Computed values

| Compound | Case | Method | Remark | Arrhenius activation energy for reaction from the adsorbed state (250 °C) [eV] | log10 of the forward prefactor in s⁻¹ at 250 °C, with the adsorbed state as the initial state | log10 k_fwd (k_fwd in s⁻¹, adsorbed reactant) at 250 °C | log10 of the reaction probability per surface collision at 250 °C |
|---|---|---|---|---|---|---|---|
| bare molybdenum(110) | reaction Mo(NtBu)2(NMe2)2 → Mo(NtBu)2(NMe2)* + NMe2* (Mo(NtBu)2(NMe2)2 = bis(tert-butylimido)bis(dimethylamido)molybdenum) at a full inhibitor layer of 3-hexyne (bound by hexyne → C6H9* + ½ H2; 3.3 per nm²), less one molecule per cell,, cell footprint 1.54 nm², gas pressure set to 10 Pa | transition-state theory on r2SCAN+rVV10 | not checked against measurements; from a constrained structure, not a true saddle; with estimated vibrations | 2.53 | 8.5 | -15.9 | -27.7 |